Computed values

* CuSiS₂Se (C2/m): r²SCAN+rVV10 smallest first-neighbour distance of selenium 2.277 Å, first-shell Se bond distance (max.) 2.424 Å
* RbMnVF₆ (P312), on the lattice of KMnVF6: EV93 maximum site-projected spin moment 4.564 Bohr magnetons
* Mg2ZnO3 (I4/mmm), +1% biaxial strain in the (100) plane: HSE06@PBE calculated direct gap E_g,dir 4.881 eV
* Ti₅Co₆Ni (Immm), +2.25% shear strain between [010] and [100]: EAM (force field) (remark: doubtful: it relaxed to a cell whose proportions differ from the given one's by over 8%) strain-induced change in total energy 2.085 meV atom⁻¹, tangential stress 2.174 GPa
* TiZnAl (P6₃/mmc), +1% uniaxial strain along [1-100]: LDA cell volume per atom 14.7 Å3/atom
* CaPbTe₂ (P4/mmm): PBEsol enthalpy of formation -1.00 eV per atom
* Sn₃Cd₂S₅ (R3m): r²SCAN+rVV10 electron effective mass m* 0.28 m_e
* SnGe₄Si₇ (Cm): GFN1-xTB (tight binding) (remark: doubtful: the gap is so narrow that the bands may be inverted) orientationally averaged effective hole mass (harmonic average) 0.246 m_e